First-principles data

According to DFT-r2SCAN, Al2AuPd4Y in I4/mmm has a DOS at EF of 0.21 per eV per atom.
At the DFT-r2SCAN level, Pd2Ni in I4/mmm shows a net magnetization of 0.5 μB per atom.
According to r2SCAN+rVV10, Ga2CuTe4 in P-42m (remark: metallic, and in good metals electrons carry most of the heat) has a B/G of 2.40, a longitudinal wave velocity of 3.31 km s⁻¹, a vt of 1.71 km s⁻¹, an average sound velocity of 1.92 km s⁻¹, a Debye temperature of 186 K and a minimal lattice thermal conductivity (k_min) of 0.40 W/(m K).
According to DFT-r2SCAN, W3V13 in Amm2 has a volume-normalised absorption cross-section of a small spherical particle in water over 400–700 nm of 11 μm²/μm³ and a volume-normalised absorption cross-section of a small spherical particle in water over 700–1350 nm of 5.8 μm²/μm³.